We ran r2SCAN on ordered Sc2Ni3Sn0.5Ge1.5 (No. 6) and found that its electronic density of states near the Fermi level (within about 0.4 eV) is 0.623 states/eV per atom.

When TaNiPd (Pmmn) is calculated with WC (remark: doubtful: it includes the strain energy of another functional's geometry), the enthalpy of formation is -0.39 eV per atom.

When In5N2PAs2 (R3m) is calculated with MS0, the theoretical electronic band gap is 0.00 eV.

When In4Cd3 (R-3m) (at 4.5 GPa) is calculated with optB88-vdW (remark: doubtful), the electronic density of states near the Fermi level (within about 0.2 eV) is 0.406 states/eV per atom.

When HgPbBaO2Cl2 (No. 8) is calculated with TPSS, the directional harmonic mean hole mass ⟨1/m_h*⟩⁻¹ is 2.333 mₑ.

We ran PBEsol on ZnNa4As2 (No. 166) and found that its theoretical electronic band gap is 0.53 eV.

We ran WC on Ti2MnRu3 (P4/mmm) and found that its enthalpy of formation is -0.42 eV per atom.

When Zn3NaAgO4 (No. 8) is calculated with LDA, the electronic density of states near the Fermi level (within about 0.2 eV) is 0.065 states/eV per atom.